When La<sub>2</sub>Ge<sub>2</sub>Se (R-3m) (at 4 GPa) is calculated with r2SCAN+SOC, the volume is 24.7 Å³ per atom.
When Ca<sub>2</sub>SnTe<sub>3</sub> (Immm) ([010] axis strained uniaxially by +2%) is calculated with DFT-r2SCAN, the volume is 33.3 Å³ per atom.
When SrPd2Al (P63/mmc) is calculated with DFT-PBEsol, the volume is 21.3 Å³ per atom.
When NbZr<sub>2</sub>Zn<sub>3</sub> (P4/mmm) is calculated with DFT-r2SCAN, the volume is 17.5 Å³ per atom.